{"compound": "NbRuAl2", "space_group": "P4/mmm", "method": "r2SCAN", "D(E) averaged from about 0.4 eV below to about 0.4 eV above EF [states/eV per atom]": 0.547}
{"compound": "HfZr₃Sb₂P₂", "space_group": "P3m1", "system": "neutral vacant Hf site (VHf), 32-atom supercell, elemental reference states", "method": "r2SCAN", "E_form [eV]": 3.3}
{"compound": "Sr₄Mg₃Al", "space_group": "P4/mmm", "system": "neutral Al self-interstitial (Alᵢ), 32-atom simulation cell", "method": "r2SCAN", "maximum atomic displacement in the host lattice [Å]": 0.968}
{"compound": "Ta₃PbS₆", "space_group": "P6₃/mcm", "system": "substitutional Nb impurity at the Ta site (NbTa) (site 1 of 2), 1 out of 12", "method": "HSE06", "D(E) averaged from about 0.4 eV below to about 0.4 eV above EF [states/eV per atom]": 0.242}